When an N atom (bonded to H and 2 C, and to Hf of the surface) of intact adsorbed HNMe2 on OH-terminated m-HfO2(001) (7.6 bridging OH nm⁻²) (0.95 nm⁻² coverage) is calculated with PBEsol ΔSCF on r2SCAN+rVV10 geometries (remark: its lab check passed, but had no case like this), the core-level N 1s binding energy (from the vacuum level of the adsorbate-free surface, calibrated to one measured line) is 404.96 eV.
We ran PBEsol ΔSCF on r2SCAN+rVV10 geometries on an N atom (in Cl3H3N2W; bonded to 2 H and N; accepting an H bond from N, donating an H bond to Cl) of the adsorbed product of the step N-WCl4* + N2H4 → N-WCl3(NHNH2)* + HCl (earlier: WCl5 binds at N-H and loses Cl as HCl) on β-Si3N4(0001) with 6.0 NH2 and 6.0 NH per nm² (coverage 0.67 per nm²) (remark: its lab check passed, but had no case like this; the product may have lower forms) and found that its core-level N 1s binding energy (from the vacuum level of the adsorbate-free surface, calibrated to one measured line) is 403.30 eV and its core-level N 1s binding-energy shift (relative to the substrate's own line) is 2.75 eV.